According to DFT-PBE, a nanosheet of diantimony triselenide has an ionization energy of 5.48 eV. According to DFT-PBE, the NiPtGe2(010) surface (space group P2_1/m) (7.2 Å thick layer) has a work function of 4.65 eV. At the PET-OMat-S (machine-learned potential) level, MoTaN2 (space group P6_3/mmc) (remark: without LO-TO splitting) shows a highest zone-center phonon of 655 cm⁻¹. At the DFT-PBE level, CuAuInSb (space group P3m1) shows a density of states within about 0.2 eV of the Fermi level of 0.333 states/eV per atom and a mean Fermi velocity of 9.529 10⁵ m/s. At the DFT-PBE level, ZrHfCs4IBr11 (space group Cm) shows a hole mass (harmonic mean over directions) of 1.208 m_e. According to DFT-PBEsol, the (110) facet of vacancy-ordered double perovskite cesium hexabromoplatinate(IV) (space group Fm-3m) (11.3 Å thick layer) has a mean distance to the nearest neighbour of 2.737 Å, a distance between the film's outermost nuclei of 10.89 Å and a shortest distance between two atoms of 2.464 Å. At the rev-vdW-DF2 level, ZrHf3S5Se3 (space group Pm) (remark: doubtful: it includes the strain energy of another functional's geometry) shows a formation energy of -1.66 eV per atom. According to DFT (LDA), NbAlN2 (space group R-3m) has a lattice constant a of 2.873 Å and a lattice constant c of 15.50 Å.